DFT results

A potassium-on-aluminum substitution in MgAl<sub>2</sub>O<sub>4</sub> spinel was studied in DD-RSH-CAM, where its nearest-neighbour K–O distance, charge state -1 equals 2.27 Å, its potassium displacement from the lattice site in the -1 charge state equals 0.10 Å, its nearest-neighbour K–O distance, charge state -2 equals 2.34 Å and its potassium displacement from the lattice site in the -2 charge state equals 0.00 Å.
A potassium-on-lead substitution in rhombohedral Pb<sub>2</sub>ZrTiO<sub>6</sub> in R3m, No. 160 (on the 3a site with 9 O neighbours at a mean 2.77 Å) was studied in HSE06 hybrid DFT (remark: this charge state isn't settled), where its nearest-neighbour K–O distance, charge state +3 equals 2.69 Å, its potassium displacement from the lattice site in the +3 charge state equals 0.41 Å, its nearest-neighbour K–O distance, charge state -1 equals 2.81 Å and its potassium displacement from the lattice site in the -1 charge state equals 0.35 Å.